a free-standing (100) film of 6 cation layers cut from monoclinic (P21/c) HfO2, 2×1 cell, bare by r2SCAN on r2SCAN+rVV10 geometries (remark: not checked against measurements) => surface energy σ (mean of both faces) 1.97 J/m2, E_rel (reference: bulk monoclinic P21/c) 556.1 meV per cation, vacuum-level difference ΔE_vac between the two sides (absolute value) 0.00 eV